Computed values

Compound, Symmetry, Theory, Result
SrTi2As2O, P4/mmm, r2SCAN meta-GGA, per-atom electron population of the occupied O(2p) states 4.9; DOS-weighted average of E − E_F over occupied O 2p states -6.63 eV
Ba4ZrOs3O12, R-3m, r2SCAN meta-GGA, per-atom electron population of the occupied O(2p) states 5.0; occupied O 2p band center relative to the valence band maximum -4.65 eV
LaY2Al, Immm, r2SCAN meta-GGA, per-atom electron population of the occupied La(5d) states 2.3; DOS-weighted average of E − E_F over occupied La 5d states -1.19 eV; per-atom electron population of the occupied La(4f) states 0.1; DOS-weighted average of E − E_F over occupied La 4f states -0.73 eV; per-atom electron population of the occupied Y(4d) states 2.0; DOS-weighted average of E − E_F over occupied Y 4d states -1.00 eV
Ca2SnS4, Cmmm, r2SCAN+rVV10, per-atom electron population of the occupied Sn(5s) states 1.2; occupied Sn 5s band center relative to the valence band maximum -7.27 eV; per-atom electron population of the occupied Sn(5p) states 2.0; per-atom electron population of the occupied S(3p) states 5.0; occupied S 3p band center relative to the valence band maximum -1.53 eV
Ta2MnRh, P4/mmm, r2SCAN meta-GGA, per-atom electron population of the occupied Ta(5d) states 4.0; DOS-weighted average of E − E_F over occupied Ta 5d states -2.47 eV; per-atom electron population of the occupied Mn(3d) states 5.6; DOS-weighted average of E − E_F over occupied Mn 3d states -2.68 eV; per-atom electron population of the occupied Rh(4d) states 8.2; DOS-weighted average of E − E_F over occupied Rh 4d states -3.24 eV
Ag3Au2Zn8, R-3m, r2SCAN meta-GGA, per-atom electron population of the occupied Ag(4d) states 9.9; DOS-weighted average of E − E_F over occupied Ag 4d states -5.09 eV; per-atom electron population of the occupied Au(5d) states 9.8; DOS-weighted average of E − E_F over occupied Au 5d states -4.85 eV; per-atom electron population of the occupied Zn(3d) states 10; DOS-weighted average of E − E_F over occupied Zn 3d states -7.88 eV
NaBaBO3, C2/m, r2SCAN meta-GGA, per-atom electron population of the occupied Ba(5p) states 5.9; occupied Ba 5p band center relative to the valence band maximum -10.61 eV; per-atom electron population of the occupied B(2p) states 1.1; occupied B 2p band center relative to the valence band maximum -3.81 eV; per-atom electron population of the occupied O(2p) states 5.1; occupied O 2p band center relative to the valence band maximum -2.17 eV
RbAlBr4, Pnma, r2SCAN+rVV10, per-atom electron population of the occupied Rb(4p) states 6.0; occupied Rb 4p band center relative to the valence band maximum -9.13 eV; per-atom electron population of the occupied Al(3p) states 1.6; per-atom electron population of the occupied Br(4p) states 5.5; occupied Br 4p band center relative to the valence band maximum -1.23 eV